{"formula": "Ba2Sc2Cu2TeSe5", "sg": "#38", "xc": "r²SCAN", "ρ [g/cm³]": 5.534, "mean nearest-neighbour distance [Å]": 2.636, "lattice parameter a [Å]": 10.50, "unit cell dimension b [Å]": 4.106, "lattice parameter c [Å]": 14.12, "mean Te NN distance [Å]": 2.568}
{"formula": "(100)-oriented ScSeS surface", "sg": "#2", "case": "11.2 Å thick film", "xc": "HSE12", "electron affinity χ [eV]": 3.33}
{"formula": "In3GaPAs3", "sg": "#1", "case": "neutral In vacancy (next to 2 As and 2 P), supercell size: 32 atoms, reference: pure elements", "xc": "LDA", "remark": "doubtful: it includes the strain energy of another functional's geometry", "defect formation enthalpy ΔHf [eV]": 3.96}
{"formula": "MgNi2P2", "sg": "I4/mmm", "case": "Mn substituting for Ni, 1 in 10", "xc": "SCAN+rVV10", "remark": "doubtful: it includes the strain energy of another functional's geometry", "energy of substitution [eV]": 0.42}
{"formula": "BaBr2", "sg": "#157", "case": "Sr-on-Ba substitution (site 1 of 2), 1 of 9 replaced", "xc": "GW (G0W0 from r2SCAN)", "theoretical largest energy gap near the Fermi level [eV]": 5.843, "theoretical energy gap between occupied and unoccupied states [eV]": 5.843}
{"formula": "Cs3RbHg2Sn2", "sg": "#6", "case": "Ba-on-Rb substitution, 1 of 4 replaced", "xc": "r2SCAN+D3(BJ)-ATM", "remark": "doubtful", "energy of substitution [eV]": -0.28}
{"formula": "HP3-SiS2", "case": "Re-on-Si substitution, 1 of 8 replaced", "xc": "GGA-PBEsol", "total spin magnetic moment of the cell [μB]": 0.998, "largest local magnetic moment (spin contribution) [μB]": 0.593, "median optical transition energy [eV]": 5.315}
{"formula": "(11-20)-oriented SrNiSi2 surface", "sg": "#160", "case": "7.8 Å thick film", "xc": "GGA-PBEsol", "surface energy per unit area [J/m2]": 1.00}
{"formula": "Ru2Al3", "sg": "#139", "xc": "r2SCAN+rVV10", "density of states within about 0.4 eV of the Fermi energy [states/eV per atom]": 0.287}
{"formula": "Ca3Co2O6", "sg": "R-3c", "case": "Ir substituting for Co (site 1 of 2), 1 in 8", "xc": "SCAN+rVV10", "total spin magnetic moment of the cell [μB]": 12, "largest local magnetic moment (spin contribution) [μB]": 2.911}
{"formula": "Ti2CrPt2CuAl2", "sg": "#115", "case": "Mg-on-Ti substitution, 1 of 8 replaced", "xc": "r²SCAN", "lattice parameter a [Å]": 4.286, "lattice parameter c [Å]": 6.149, "average bond length at the dopant site (8 nearest neighbors) [Å]": 2.676, "change in cell volume per atom [%]": 0.164}
{"formula": "PtAu2", "sg": "P-3m1", "case": "neutral Pt vacancy, 27-atom cell", "xc": "r²SCAN", "density of states within about 0.4 eV of the Fermi energy [states/eV per atom]": 0.467}
{"formula": "Cs2TeI4", "sg": "#139", "case": "neutral Cs vacancy, supercell size: 28 atoms, reference: pure elements", "xc": "r²SCAN", "defect formation enthalpy ΔHf [eV]": 4.07}
{"formula": "(11-20)-oriented ilmenite NiTiO3 surface", "sg": "#148", "case": "7.5 Å thick film", "xc": "r²SCAN", "remark": "not the ground state", "valence band maximum below the vacuum level [eV]": 6.49}
{"formula": "TaW2Mo", "case": "(010)-oriented slab, slab thickness of about 11 Å, indexed in the ordered cell, Mo atoms nearest the surface replaced with Ru", "xc": "MS-PBEl", "vacuum work function [eV]": 4.51}
{"formula": "Mg2AuAg", "sg": "#225", "xc": "LDA", "density of states within about 0.4 eV of the Fermi energy [states/eV per atom]": 0.279}
{"formula": "Ir3Co4", "sg": "R-3m", "case": "(11-20) surface, 5.2 Å film", "xc": "r²SCAN", "surface energy per unit area [J/m2]": 2.62}
{"formula": "(100)-oriented dittmarite-type KH2NiPO5 surface", "case": "8.3 Å thick film", "xc": "PBEsol+DMFT", "theoretical bandgap energy [eV]": 5.66}
{"formula": "(010)-oriented RbKSe5 surface", "sg": "#8", "case": "16.8 Å thick film", "xc": "r2SCAN+D3(BJ)", "surface energy per unit area [J/m2]": 0.38}
{"formula": "Mn4CrO8", "sg": "#12", "xc": "OFR2", "remark": "not the ground state", "density of states within about 0.4 eV of the Fermi energy [states/eV per atom]": 0.247, "near-EF spin polarization [%]": -32.61, "largest local magnetic moment (spin contribution) [μB]": 4.329}
{"formula": "HfTaGaC", "sg": "#164", "case": "In-on-Ga substitution, 1 of 8 replaced", "xc": "PET-OMat-S (machine-learned potential)", "energy of substitution [eV]": 0.57}
{"formula": "Al2B4SbPAs4", "sg": "#8", "xc": "GGA-PBEsol", "ρ [g/cm³]": 4.566, "mean nearest-neighbour distance [Å]": 2.115, "lattice parameter a [Å]": 6.287, "unit cell dimension b [Å]": 10.85, "lattice parameter c [Å]": 6.283, "cell angle beta (conventional cell) [degrees]": 111.1}
{"formula": "Y6GaSn2", "sg": "#189", "xc": "OFR2", "density of states within about 0.2 eV of the Fermi energy [states/eV per atom]": 1.512}
{"formula": "Fr2MnCl4", "sg": "I4/mmm", "case": "neutral Mn vacancy, 28-atom cell", "xc": "GGA-PBEsol", "total spin magnetic moment of the cell [μB]": 3.001, "largest local magnetic moment (spin contribution) [μB]": 4.291}